MgY₆Ru₅ in Immm, (001) surface plane, 7.2 Å thin film by r²SCAN+SOC (remark: doubtful: it includes the strain energy of another functional's geometry) -> surface energy 1.70 J/m²
MgZr4Se8 in C2/m, I substituting for Se (site 1 of 3), 1 in 16 by GGA-PBEsol -> density of states within about 0.4 eV of the Fermi level 0.380 states/eV per atom
CuSO4, neutral Cu vacancy in a sheet, 24-atom cell, from the pure elements by HSE (remark: doubtful: it includes the strain energy of another functional's geometry) -> formation energy 3.90 eV
Ga₂Al₆P₆BiSb in Cm by r²SCAN -> density of states within about 0.4 eV of the Fermi level 0.074 states/eV per atom, energy of mixing from GaAl3P3Sb and GaAl3P3Bi in the P3m1 structure 0.470 meV/atom
HfTaW₂Si₂ in Fmm2, (110) surface plane, 8.7 Å thin film by OFR2 (remark: doubtful: it includes the strain energy of another functional's geometry) -> surface energy 2.40 J/m²
Rh₃NiAl₆ in P3m1 by HSE -> density of states within about 0.4 eV of the Fermi level 0.382 states/eV per atom
CdAs₂ in P2₁/c, (001) surface plane, 12.3 Å thin film by HSE -> electron affinity 4.66 eV
Rh₃BSn in I4/mcm, (100) surface plane, 11.4 Å thin film by r²SCAN-L (remark: doubtful: it includes the strain energy of another functional's geometry) -> surface energy 1.54 J/m²